With DFT (PBEsol), we obtain for KAgZrF6 (P312) (at 10 GPa) a lowest optical phonon at the zone centre (negative if imaginary) of -115.5 cm⁻¹, a mean electronic relative permittivity of 2.532, a long-wavelength refractive index (mean over directions) of 1.591 and a birefringence (extraordinary less ordinary index) of -0.090.
With PET-OMat-S (machine-learned potential), we obtain for Rb2LiIrBr6 (P-3m1) a lowest optical phonon at the zone centre (negative if imaginary) of 10.61 cm⁻¹.
Calculations on BaLaZn2Sn2 (P-3m1) with HSE06 hybrid DFT yield a lowest optical phonon at the zone centre (negative if imaginary) of 66.12 cm⁻¹.
Calculations on Ag8Al (I4/mmm) (+3% biaxial strain parallel to (110), zero out-of-plane strain) with r2SCAN meta-GGA yield a lowest optical phonon at the zone centre (negative if imaginary) of 64.36 cm⁻¹.
With r2SCAN meta-GGA, we obtain for HgZnSn2Sb4 (I-4) (sheared by +3% between the [110] and [001] axes) a lowest optical phonon at the zone centre (negative if imaginary) of 33.13 cm⁻¹.
Calculations on L10 NiFe (P4/mmm) with HSE03 (remark: doubtful: it relaxed to a cell whose proportions differ from the given one's by over 8%) yield a lowest optical phonon at the zone centre (negative if imaginary) of 216.5 cm⁻¹.
With DFT (PBEsol), we obtain for NbCoMo4 (Cmmm) (on the lattice of NbWMo4) a lowest optical phonon at the zone centre (negative if imaginary) of 131.8 cm⁻¹.
With DFT (PBEsol), we obtain for Zr2Ti2PbAs (I4mm) (fixed Zr2Ti2PbSb cell) a lowest optical phonon at the zone centre (negative if imaginary) of 81.81 cm⁻¹.
With SevenNet-0+D3(BJ) (machine-learned potential), we obtain for spinel zinc gallium oxide (Fd-3m) (uniaxial strain ε = +1.5% along [110]) a lowest optical phonon at the zone centre (negative if imaginary) of 110.7 cm⁻¹.
With HSE06+D3(BJ), we obtain for YBiO2I2 (P4mm) (+3% biaxial strain parallel to (001), zero out-of-plane strain) a lowest optical phonon at the zone centre (negative if imaginary) of 32.41 cm⁻¹.
With DFT (PBEsol), we obtain for Hf4Cr (I4/m) a lowest optical phonon at the zone centre (negative if imaginary) of 37.35 cm⁻¹.
Calculations on NiAlPSe (R3m) with r2SCAN meta-GGA yield a lowest optical phonon at the zone centre (negative if imaginary) of 79.41 cm⁻¹.
Calculations on Cs2La2ZnCdSe6 (Amm2) (fixed Cs2La2ZnCdTe6 cell) with r2SCAN meta-GGA yield a lowest optical phonon at the zone centre (negative if imaginary) of 22.78 cm⁻¹, a mean electronic relative permittivity of 4.324 and a long-wavelength refractive index (mean over directions) of 2.079.
Calculations on RbO2Cl (Cmcm) with r2SCAN meta-GGA yield a lowest optical phonon at the zone centre (negative if imaginary) of 26.52 cm⁻¹, a mean electronic relative permittivity of 2.453 and a long-wavelength refractive index (mean over directions) of 1.566.
Calculations on Ga2AlP3 (I-4m2) (at a pressure of 4.5 GPa) with DFT (PBEsol) yield a lowest optical phonon at the zone centre (negative if imaginary) of 88.57 cm⁻¹, a mean lattice thermal conductivity at 300 K of 48.37 W/(m K), a lattice thermal conductivity across the c axis at 300 K of 51.87 W/(m K) and a mean lattice thermal conductivity at 300 K with a single isotope of each element of 49.66 W/(m K).
Calculations on RbCsO (F-43m) with DFT (PBEsol) yield a lowest optical phonon at the zone centre (negative if imaginary) of 100.1 cm⁻¹, a mean electronic relative permittivity of 4.056, an onset of strong absorption (10 per μm) of 2.741 eV, a reflectance at 589 nm of 17.08 %, a refractive index at 589 nm of 2.409 and an extinction coefficient at 589 nm of 0.006.
With DFT (PBEsol), we obtain for CaAg2GeS4 (I222) ([100] axis strained by +1.5%, remaining dimensions unchanged) a lowest optical phonon at the zone centre (negative if imaginary) of 49.84 cm⁻¹.
Calculations on MnCo2Ga3 (P4/mmm) (-3.6% biaxial strain parallel to (110), zero out-of-plane strain) with DFT (PBEsol) yield a lowest optical phonon at the zone centre (negative if imaginary) of 125.0 cm⁻¹.
With HSEsol, we obtain for CaCuNiGa2 (I-4m2) a lowest optical phonon at the zone centre (negative if imaginary) of 41.47 cm⁻¹.
With MACE-MPA-0 (machine-learned potential), we obtain for Y3AgZn2 (P4/mmm) a lowest optical phonon at the zone centre (negative if imaginary) of 67.21 cm⁻¹.
With CHGNet 0.3.0 (machine-learned potential), we obtain for ZrFe5 (F-43m) (at a pressure of 5 GPa) a lowest optical phonon at the zone centre (negative if imaginary) of 92.37 cm⁻¹.
Calculations on Mg4GeSiO8 (P3m1) with PET-OMAD-S+D3(BJ) (machine-learned potential) yield a lowest optical phonon at the zone centre (negative if imaginary) of 121.4 cm⁻¹, a mean lattice thermal conductivity at 300 K of 7.713 W/(m K), a lattice thermal conductivity across the c axis at 300 K of 5.872 W/(m K), a lattice thermal conductivity along the c axis at 300 K of 11.40 W/(m K) and a mean lattice thermal conductivity at 300 K with a single isotope of each element of 7.868 W/(m K).
Calculations on anti-CdI2-type dititanium monoxide with HISS yield a lowest optical phonon at the zone centre (negative if imaginary) of 194.4 cm⁻¹.
Calculations on CsRb2P (Fm-3m) (on the lattice of CsRb2As) with r2SCAN meta-GGA yield a lowest optical phonon at the zone centre (negative if imaginary) of 51.20 cm⁻¹.
Calculations on trisodium orthovanadate (P-43m) with DFT (PBEsol) yield a lowest optical phonon at the zone centre (negative if imaginary) of 121.2 cm⁻¹, a mean electronic relative permittivity of 2.682, a mean lattice thermal conductivity at 300 K of 5.933 W/(m K), a mean lattice thermal conductivity at 300 K with a single isotope of each element of 5.939 W/(m K), a long-wavelength refractive index (mean over directions) of 1.638 and a birefringence (extraordinary less ordinary index) of 0.000.
Calculations on Zn3InO4 (I-42m) with DFT (PBEsol) yield a lowest optical phonon at the zone centre (negative if imaginary) of 105.4 cm⁻¹, a resistivity from phonons at 300 K (in the basal plane) of 32.72 μΩ cm, a resistivity from phonons at 300 K (along c) of 37.75 μΩ cm, an electron-phonon coupling constant λ of 0.352 and an electrons' mean free path at 300 K of 8.638 nm.
Calculations on AlB4N5 (Imm2) (ε_biax = +2% in the (001) plane) with DFT (PBEsol) yield a lowest optical phonon at the zone centre (negative if imaginary) of 299.4 cm⁻¹, a mean lattice thermal conductivity at 300 K of 152.4 W/(m K) and a mean lattice thermal conductivity at 300 K with a single isotope of each element of 171.3 W/(m K).
Calculations on CaSnBr4 (C2/m) with DFT-LDA yield a lowest optical phonon at the zone centre (negative if imaginary) of 31.73 cm⁻¹.
Calculations on Zr2N (P-3m1) with r2SCAN meta-GGA yield a lowest optical phonon at the zone centre (negative if imaginary) of 146.2 cm⁻¹.
With MACE-MPA-0 (machine-learned potential), we obtain for Pd2CuAl3 (P-3m1) a lowest optical phonon at the zone centre (negative if imaginary) of 79.12 cm⁻¹.
Calculations on Cs2SrZn2S4 (C2/m) with SevenNet-l3i5 (machine-learned potential) yield a lowest optical phonon at the zone centre (negative if imaginary) of 40.47 cm⁻¹.
With MACE-MPA-0 (machine-learned potential), we obtain for Ti3Mn (Immm) a lowest optical phonon at the zone centre (negative if imaginary) of 120.9 cm⁻¹.